Nb3Ti7 (110) surface (C2/m), thickness t = 13.0 Å by DFT-HSE06 -> WF 3.88 eV
La2Pd6In (P-3m1), (10-11) surface, 7.7 Å film by DFT-HSE06 -> N(E) within ~0.2 eV of E_F 0.320 states/eV per atom